Computed values

Task: estimate the LDA result for Ca2Os2SiGeC (Cm, no. 8) (remark: doubtful: it includes the strain energy of another functional's geometry).
Answer: E_mix (ref. Ca2Os2Ge2C and Ca2Os2Si2C, both C2/m) -1.587 meV per atom